With DFT (r2SCAN), we obtain for La3Ge3Si (Imm2, orthorhombic) a unscreened plasma energy of free electrons of 2.81 eV, a least unscreened plasma energy over polarisations of 2.11 eV, a lowest plasmon of 13.47 eV, a sunlight absorbed by an opaque piece of 49 %, a daylight through a 10 nm film of 33 % and a width of hyperbolic range of 0.00 eV.

With DFT (r2SCAN), we obtain for TlTi5Se8 (C2/m, monoclinic) a unscreened plasma energy of free electrons of 1.34 eV, a least unscreened plasma energy over polarisations of 0.60 eV, a lowest plasmon of 19.70 eV, a sunlight absorbed by an opaque piece of 65 %, a daylight through a 10 nm film of 49 % and a width of hyperbolic range of 0.00 eV.

Calculations on Mg2Cu2In (P4/mbm) with DFT (r2SCAN) yield a unscreened plasma energy of free electrons of 6.42 eV, a least unscreened plasma energy over polarisations of 5.79 eV, a lowest plasmon of 11.39 eV, a plasmonic quality −ε1/ε2 at 633 nm of 1.8, a sunlight absorbed by an opaque piece of 18 % and a daylight through a 10 nm film of 20 %.

Calculations on Ag3Zn (P4/mmm, tetragonal) with DFT (r2SCAN) yield a unscreened plasma energy of free electrons of 8.89 eV, a plasmonic quality −ε1/ε2 at 633 nm of 6.5, a sunlight absorbed by an opaque piece of 11 %, a daylight through a 10 nm film of 49 %, a width of hyperbolic range of 0.00 eV and a mean interband ε2 from 800 to 2500 nm of 15.

Calculations on Sc6AuZn5 (Cmmm, orthorhombic) with DFT (r2SCAN) yield a unscreened plasma energy of free electrons of 3.55 eV, a least unscreened plasma energy over polarisations of 2.93 eV, a lowest plasmon of 13.06 eV, a sunlight absorbed by an opaque piece of 48 %, a daylight through a 10 nm film of 32 % and a width of hyperbolic range of 0.00 eV.

Calculations on Pa3Pd2Si4 (C2/m, monoclinic) with DFT (r2SCAN) yield a unscreened plasma energy of free electrons of 1.95 eV, a least unscreened plasma energy over polarisations of 1.51 eV, a lowest plasmon of 16.02 eV, a sunlight absorbed by an opaque piece of 46 %, a daylight through a 10 nm film of 23 % and a width of hyperbolic range of 0.00 eV.

Calculations on CaPtIn5 (P4/mmm) with DFT (r2SCAN) yield a unscreened plasma energy of free electrons of 5.57 eV, a least unscreened plasma energy over polarisations of 5.19 eV, a lowest plasmon of 11.72 eV, a plasmonic quality −ε1/ε2 at 633 nm of 0.59, a sunlight absorbed by an opaque piece of 30 % and a daylight through a 10 nm film of 21 %.

With DFT (r2SCAN), we obtain for BaAu (Pm-3m, cubic) a unscreened plasma energy of free electrons of 5.41 eV, a lowest plasmon of 2.77 eV, a width of clear window above plasmon of 0.00 eV, a plasmonic quality −ε1/ε2 at 633 nm of 0.29, a sunlight absorbed by an opaque piece of 47 % and a daylight through a 10 nm film of 54 %.

Calculations on Sc2IrGa6 (Cmmm, orthorhombic) with DFT (r2SCAN) yield a unscreened plasma energy of free electrons of 3.92 eV, a least unscreened plasma energy over polarisations of 3.26 eV, a lowest plasmon of 15.17 eV, a sunlight absorbed by an opaque piece of 43 %, a daylight through a 10 nm film of 25 % and a width of hyperbolic range of 0.00 eV.

Calculations on Ta2VAu2 (I4/mmm, tetragonal) with DFT (r2SCAN) yield a unscreened plasma energy of free electrons of 3.97 eV, a least unscreened plasma energy over polarisations of 3.13 eV, a lowest plasmon of 12.77 eV, a sunlight absorbed by an opaque piece of 46 %, a daylight through a 10 nm film of 19 % and a width of hyperbolic range of 0.00 eV.

With DFT (r2SCAN), we obtain for Hf3GeAs2 (Immm, orthorhombic) a unscreened plasma energy of free electrons of 5.58 eV, a least unscreened plasma energy over polarisations of 5.34 eV, a lowest plasmon of 19.20 eV, a sunlight absorbed by an opaque piece of 49 %, a daylight through a 10 nm film of 34 % and a width of hyperbolic range of 0.00 eV.

With DFT (r2SCAN), we obtain for Na2Sr2Zn (I4/mmm, tetragonal) a unscreened plasma energy of free electrons of 3.30 eV, a least unscreened plasma energy over polarisations of 3.08 eV, a lowest plasmon of 6.92 eV, a plasmonic quality −ε1/ε2 at 633 nm of 2.1, a sunlight absorbed by an opaque piece of 25 % and a daylight through a 10 nm film of 64 %.

Calculations on PdPtCu4 (Cmcm, orthorhombic) with DFT (r2SCAN) yield a unscreened plasma energy of free electrons of 5.45 eV, a least unscreened plasma energy over polarisations of 5.19 eV, a plasmonic quality −ε1/ε2 at 633 nm of 0.48, a sunlight absorbed by an opaque piece of 33 %, a daylight through a 10 nm film of 25 % and a width of hyperbolic range of 0.00 eV.

Calculations on TaNbPtAu (P4mm) with DFT (r2SCAN) yield a unscreened plasma energy of free electrons of 3.56 eV, a least unscreened plasma energy over polarisations of 2.52 eV, a lowest plasmon of 14.58 eV, a sunlight absorbed by an opaque piece of 45 %, a daylight through a 10 nm film of 18 % and a width of hyperbolic range of 0.00 eV.

Calculations on Mg3Pd20Si6 (Fm-3m) with DFT (r2SCAN) yield a unscreened plasma energy of free electrons of 3.20 eV, a lowest plasmon of 16.91 eV, a plasmonic quality −ε1/ε2 at 633 nm of 0.58, a sunlight absorbed by an opaque piece of 37 %, a daylight through a 10 nm film of 34 % and a mean interband ε2 from 800 to 2500 nm of 46.

With DFT (r2SCAN), we obtain for Ca2NbIr3 (P63/mmc) a unscreened plasma energy of free electrons of 3.98 eV, a least unscreened plasma energy over polarisations of 3.65 eV, a lowest plasmon of 12.51 eV, a sunlight absorbed by an opaque piece of 42 %, a daylight through a 10 nm film of 22 % and a width of hyperbolic range of 0.00 eV.

Calculations on C11b Zr2Cu with DFT (r2SCAN) yield a unscreened plasma energy of free electrons of 3.89 eV, a least unscreened plasma energy over polarisations of 3.49 eV, a lowest plasmon of 15.58 eV, a plasmonic quality −ε1/ε2 at 633 nm of 0.00, a sunlight absorbed by an opaque piece of 39 % and a daylight through a 10 nm film of 18 %.

With DFT (r2SCAN), we obtain for Y3Co2Pd (P4/mmm, tetragonal) a unscreened plasma energy of free electrons of 4.49 eV, a least unscreened plasma energy over polarisations of 4.14 eV, a lowest plasmon of 11.90 eV, a sunlight absorbed by an opaque piece of 48 %, a daylight through a 10 nm film of 28 % and a width of hyperbolic range of 0.00 eV.

With DFT (r2SCAN), we obtain for CaIr2As2 (P4/nmm) a unscreened plasma energy of free electrons of 3.84 eV, a least unscreened plasma energy over polarisations of 2.06 eV, a lowest plasmon of 19.85 eV, a plasmonic quality −ε1/ε2 at 633 nm of 0.15, a sunlight absorbed by an opaque piece of 46 % and a daylight through a 10 nm film of 34 %.

With DFT (r2SCAN), we obtain for SrIrGe2 (Cmcm, orthorhombic) a unscreened plasma energy of free electrons of 4.47 eV, a least unscreened plasma energy over polarisations of 3.07 eV, a lowest plasmon of 14.68 eV, a plasmonic quality −ε1/ε2 at 633 nm of 0.19, a sunlight absorbed by an opaque piece of 43 % and a daylight through a 10 nm film of 36 %.

Calculations on Y4Rh7Sn6 (Im-3m, cubic) with DFT (r2SCAN) yield a unscreened plasma energy of free electrons of 2.84 eV, a lowest plasmon of 15.11 eV, a plasmonic quality −ε1/ε2 at 633 nm of 0.05, a sunlight absorbed by an opaque piece of 46 %, a daylight through a 10 nm film of 25 % and a mean interband ε2 from 800 to 2500 nm of 27.

With DFT (r2SCAN), we obtain for Ca2Pt7GaAs3 (I-4m2, tetragonal) a unscreened plasma energy of free electrons of 2.20 eV, a least unscreened plasma energy over polarisations of 1.16 eV, a lowest plasmon of 14.51 eV, a plasmonic quality −ε1/ε2 at 633 nm of 0.09, a sunlight absorbed by an opaque piece of 44 % and a daylight through a 10 nm film of 23 %.

Calculations on Ir2FeAl (P4/mmm, tetragonal) with DFT (r2SCAN) yield a unscreened plasma energy of free electrons of 4.77 eV, a least unscreened plasma energy over polarisations of 3.74 eV, a lowest plasmon of 20.80 eV, a sunlight absorbed by an opaque piece of 48 %, a daylight through a 10 nm film of 19 % and a width of hyperbolic range of 0.00 eV.

Calculations on Sr2IrPt3Si4 (P-4m2, tetragonal) with DFT (r2SCAN) yield a unscreened plasma energy of free electrons of 4.17 eV, a least unscreened plasma energy over polarisations of 1.51 eV, a lowest plasmon of 16.81 eV, a plasmonic quality −ε1/ε2 at 633 nm of 0.37, a sunlight absorbed by an opaque piece of 40 % and a daylight through a 10 nm film of 34 %.

With DFT (r2SCAN), we obtain for Sr3Rh3Cu8 (Immm) a unscreened plasma energy of free electrons of 2.47 eV, a least unscreened plasma energy over polarisations of 2.01 eV, a lowest plasmon of 8.15 eV, a plasmonic quality −ε1/ε2 at 633 nm of 0.20, a sunlight absorbed by an opaque piece of 43 % and a daylight through a 10 nm film of 29 %.

With DFT (r2SCAN), we obtain for Ba2Ir4In13 (Cmc21, orthorhombic) a unscreened plasma energy of free electrons of 2.64 eV, a least unscreened plasma energy over polarisations of 1.39 eV, a lowest plasmon of 11.89 eV, a sunlight absorbed by an opaque piece of 45 %, a daylight through a 10 nm film of 23 % and a width of hyperbolic range of 0.00 eV.

With DFT (r2SCAN), we obtain for CaY5Zn6 (Cmmm, orthorhombic) a unscreened plasma energy of free electrons of 3.79 eV, a least unscreened plasma energy over polarisations of 3.38 eV, a lowest plasmon of 12.59 eV, a sunlight absorbed by an opaque piece of 46 %, a daylight through a 10 nm film of 28 % and a width of hyperbolic range of 0.00 eV.

Calculations on ErPdSi (Pmmn, orthorhombic) with DFT (r2SCAN) yield a unscreened plasma energy of free electrons of 3.27 eV, a least unscreened plasma energy over polarisations of 2.68 eV, a lowest plasmon of 15.88 eV, a sunlight absorbed by an opaque piece of 50 %, a daylight through a 10 nm film of 28 % and a width of hyperbolic range of 0.00 eV.

With DFT (r2SCAN), we obtain for Zr2CAs (P63/mmc, hexagonal) a unscreened plasma energy of free electrons of 4.19 eV, a least unscreened plasma energy over polarisations of 2.51 eV, a lowest plasmon of 19.23 eV, a sunlight absorbed by an opaque piece of 53 %, a daylight through a 10 nm film of 31 % and a width of hyperbolic range of 0.38 eV.

With DFT (r2SCAN), we obtain for Sc2Ir3Al (P63/mmc, hexagonal) a unscreened plasma energy of free electrons of 2.73 eV, a least unscreened plasma energy over polarisations of 2.54 eV, a lowest plasmon of 18.60 eV, a plasmonic quality −ε1/ε2 at 633 nm of 0.01, a sunlight absorbed by an opaque piece of 41 % and a daylight through a 10 nm film of 24 %.

Calculations on HfPd2Ga2 (Pmmn, orthorhombic) with DFT (r2SCAN) yield a unscreened plasma energy of free electrons of 3.89 eV, a least unscreened plasma energy over polarisations of 2.39 eV, a lowest plasmon of 13.53 eV, a sunlight absorbed by an opaque piece of 41 %, a daylight through a 10 nm film of 27 % and a width of hyperbolic range of 0.00 eV.

With DFT (r2SCAN), we obtain for Mn3Ir (P4/mmm) a unscreened plasma energy of free electrons of 4.31 eV, a least unscreened plasma energy over polarisations of 3.50 eV, a lowest plasmon of 21.22 eV, a sunlight absorbed by an opaque piece of 41 %, a daylight through a 10 nm film of 14 % and a width of hyperbolic range of 0.00 eV.